Computed values

Calculations on Fe3B7O13Cl (space group R3c) (at 600 K) with r2SCAN+U yield a lattice contribution to the thermal conductivity along a within one grain of size 100 nm of 3.7 W m-1 K-1, a lattice thermal conductivity κ_L of an individual 100 nm crystallite along the b axis of 3.7 W m-1 K-1 and an intragranular κ_lat along the c axis (grain size 100 nm) of 3.9 W m-1 K-1.
With DFT-r2SCAN, we obtain for Sr2Fe2OSe2F2 (space group I4/mmm) (at 300 K) a lattice contribution to the thermal conductivity along a within one grain of size 100 nm of 3.9 W m-1 K-1, a lattice thermal conductivity κ_L of an individual 100 nm crystallite along the b axis of 3.9 W m-1 K-1 and an intragranular κ_lat along the c axis (grain size 100 nm) of 1.5 W m-1 K-1.
Calculations on MnAuO3 (space group P21/m) (at 600 K) with r2SCAN+U yield a lattice contribution to the thermal conductivity along a within one grain of size 100 nm of 4.5 W m-1 K-1, a lattice thermal conductivity κ_L of an individual 100 nm crystallite along the b axis of 12 W m-1 K-1 and an intragranular κ_lat along the c axis (grain size 100 nm) of 5.8 W m-1 K-1.
Calculations on Sr2Ca2Sb2O (space group I4/mmm) (at 600 K) with r2SCAN+rVV10 yield a lattice contribution to the thermal conductivity along a within one grain of size 100 nm of 2.1 W m-1 K-1, a lattice thermal conductivity κ_L of an individual 100 nm crystallite along the b axis of 2.1 W m-1 K-1 and an intragranular κ_lat along the c axis (grain size 100 nm) of 0.73 W m-1 K-1.